Calculated properties

GeBiSbS4 [I-4m2] by DFT-LDA -> atomic volume 23 A^3/atom
Mn3GaN [Pm-3m] by DFT (PBE) -> N(E) within ~0.2 eV of E_F 0.706 states/eV per atom, spin polarization near E_F -29.71 %, largest atomic spin magnetic moment 1.033 Bohr magnetons; vs experiment: ordered moment 2.34 μB (cubic, for Mn, 4.2 K)
WPO5 [Pnma], +1% biaxial strain parallel to (001) by DFT (PBEsol) (remark: doubtful) -> N(E) within ~0.4 eV of E_F 0.368 states/eV per atom
Ge3Si [P-6m2], -1% uniaxial strain along [0001] by DFT (PBE) (remark: without LO-TO splitting) -> top zone-centre optical mode 447 cm^-1
BiSbI6, free-standing 2D crystal, -2% uniaxial strain along the shortest lattice vector by PET-OMat-S (machine-learned potential) -> strain energy per atom 0.826 meV per atom, σ_2D (uniaxial, tensile positive) -0.206 N/m
Cs3BrI2 [P4/mmm], +0.5% biaxial strain parallel to (001) by DFT (PBEsol) -> m_e* 0.28 m₀
alpha-MnTe [P63/mmc], +1.6% biaxial strain in the (0001) plane by DFT-LDA -> N(E) within ~0.2 eV of E_F 0.743 states/eV per atom, mean magnitude of the group velocity on the Fermi surface 2.496 10⁵ m/s, largest atomic spin magnetic moment 2.720 Bohr magnetons, strain energy per atom 2.315 meV per atom, average in-plane stress (tensile positive) 1.393 GPa; vs experiment: unstrained MnTe (NiAs type, P63/mmc): ordered moment 5 μB (for Mn)
WIr3O8 [R-3], +2.4% biaxial strain in the (0001) plane, other dimensions held by DFT (PBEsol) -> average nearest-neighbor distance 2.019 Å, minimum first-shell coordination distance d_min of W 2.002 Å, maximum first-shell W–neighbour separation r_max 2.002 Å
ordered CsGeCl1.5Br1.5 [Cm] by DFT (PBEsol) (remark: doubtful: the gap is so narrow that the bands may be inverted) -> m_e* 0.08 m₀
VCr2Sn [Fm-3m] by DFT (PBEsol) (remark: doubtful) -> theoretical energy band gap 0.0 eV
TaNb5N6 [C2/m], on the lattice of TaMo5N6 by DFT-LDA -> N(E) within ~0.4 eV of E_F 0.282 states/eV per atom
ordered Ba0.5Sr0.5RuO3 [Amm2], +1% axial strain in the [001] direction by DFT (PBEsol) -> N(E) within ~0.2 eV of E_F 0.652 states/eV per atom, strain energy per atom 0.584 meV per atom, uniaxial stress (+ tensile, − compressive) 1.641 GPa
MnPtAl4 [I422], on the lattice of MnCuAl4 by DFT (PBE) -> magnetic moment per atom 0.3 μB per atom
ordered Cr2Ga0.5Al0.5C [P-6m2], -0.5% biaxial strain parallel to (0001) by DFT (PBE) -> strain component in the direction normal to (0001) 0.334 %
NbMoN2 [P-3m1], +2% biaxial strain in the (0001) plane by DFT (PBE) -> N(E) within ~0.2 eV of E_F 0.418 states/eV per atom, mean magnitude of the group velocity on the Fermi surface 5.585 10⁵ m/s
LiFeAl10O17 [R3m] by r2SCAN meta-GGA -> magnetic moment per atom 0.2 μB per atom
Mg2Cd2SeTe3 [Cm], -0.8% uniaxial strain along [001] by DFT (PBEsol) -> atomic volume 32 A^3/atom
ordered In0.5Ga0.5Sb [P3m1] by DFT (PBEsol) -> atomic volume 32 A^3/atom
CuZnO2 [P3m1] by SevenNet-0 (machine-learned potential) -> E_f -1.0 eV/atom
ZrWSi [P3m1] by DFT (PBE) -> atomic volume 18 A^3/atom
Sc2SeTe2 [Cm] by r2SCAN meta-GGA -> theoretical energy band gap 0.0 eV
CoCdO3 [R-3] by SevenNet-l3i5 (machine-learned potential) -> energy relative to the C2/c phase -20.85 meV per atom
SnO [Pmn21], [001]–[100] shear strain: +3.6% by PBE+D3(BJ) -> lowest zone-center optical phonon frequency (negative if imaginary) 95.73 cm^-1, one-third of the trace of the high-frequency dielectric tensor 7.484
hexagonal BN, -2.4% axial strain in the [0001] direction by PBE0@PBE -> theoretical energy band gap 5.3 eV; vs experiment: unstrained BN (hexagonal, P63/mmc): band gap 6.0 eV (direct)
H3Cu2O3Cl [R-3m], +2.4% biaxial strain parallel to (10-10) by r2SCAN meta-GGA -> N(E) within ~0.4 eV of E_F 0.356 states/eV per atom, strain energy per atom 1.419 meV per atom, average in-plane stress (tensile positive) 1.415 GPa
La2Pt3Pd3 [P-4m2], -1% biaxial strain parallel to (100) by DFT-LDA (remark: doubtful) -> N(E) within ~0.2 eV of E_F 0.457 states/eV per atom
NiIn4 [Ccce], -1% biaxial strain parallel to (001) by SevenNet-l3i5 (machine-learned potential) -> strain energy per atom 1.041 meV per atom, average in-plane stress (tensile positive) -0.724 GPa
Ba3Cu2As4 [C2/m] by DFT (PBE) -> E_f -0.7 eV/atom
ordered CdSn0.5Ge0.5O3 [R3] by MACE-MPA-0 (machine-learned potential) -> G_VRH 43.37 GPa, E_VRH 117.4 GPa, C11 252.7 GPa, C12 123.2 GPa, C13 75.48 GPa, C33 179.3 GPa
Pb2SnI6 [P-3m1] by DFT-LDA (remark: without LO-TO splitting) -> top zone-centre optical mode 158 cm^-1
Ga3AsSb2 [I-4m2] by MACE-MPA-0 (machine-learned potential) -> bulk modulus B_0 51 GPa
B20 NiSi [P213] by DFT-LDA (remark: doubtful: the average over energy may be far from the value at the Fermi level itself, and can even change the other way) -> N(E) within ~0.2 eV of E_F 0.340 states/eV per atom